Calculated properties

We ran TASK on a V_As–2F complex near the Al2O3/Ga-terminated GaAs(001) interface (1.7 Å beneath interface 1 in GaAs, upper cation-terminated (001) GaAs–Al2O3 interface) (remark: one site in one model; the same calculation in HSE06 missed its lab check) and found that its thermodynamic charge-state transition energy (+1/-1) from the valence band top of GaAs is 0.65 eV.